amorphous SiO2 with 4.1 OH per nm², reaction O-H* + Si(NCO)4 → O-Si(NCO)3* + HNCO, 1.45 nm² cell by optB88-vdW//r2SCAN+rVV10 (remark: r2SCAN+rVV10 missed its lab check on barriers; one patch of a glass that a learned potential made; the slab has a lower form) => transition-state level, with the zero of energy at the separated reactants 0.18 eV